Simulation summary

According to rev-vdW-DF2 on r2SCAN+rVV10 geometries, one triplet O2 molecule in MgAl2O4 in non-crystalline form (at one cell's bottleneck, in a ring of 3 Al, 2 Mg and 5 O atoms, centred 1.61 Å from the nearest atom of the undisturbed glass, closest contact O to O 2.21 Å) (remark: not checked against measurements; a learned potential made the glass; bonds of the glass change; the search can miss sites where the gas takes an electron or reacts; for the intact gas, which may also react with the glass; the gas is partly an ion, which semilocal DFT favours; a lower path may be missing) has an E_TS − E_gas for permeation (TS: highest point of the easiest path through the glass, gas: free-gas reference state) of 2.99 eV and a diffusion energy barrier ΔE_diff (top of the easiest pathway through the glass, with the lowest-energy site as zero) of 2.52 eV. According to PBE0-D3(BJ) on r2SCAN+rVV10 geometries, one triplet O2 molecule in SnO2 in non-crystalline form (single-cell bottleneck, center-to-nearest-atom distance 1.37 Å in the pristine glass, closest approach 2.18 Å between O and Sn) (remark: not checked against measurements; a learned potential made the glass; bonds of the glass change; the search can miss sites where the gas takes an electron or reacts; what the saddle joins is unconfirmed; the barrier is only a lower bound for its path; the gas is partly an ion, which semilocal DFT favours; some of the gas's spin passes to the glass; a lower path may be missing) has an E_TS − E_gas for permeation (TS: highest point of the easiest path through the glass, gas: free-gas reference state) of 5.11 eV and a diffusion energy barrier ΔE_diff (top of the easiest pathway through the glass, with the lowest-energy site as zero) of 3.18 eV.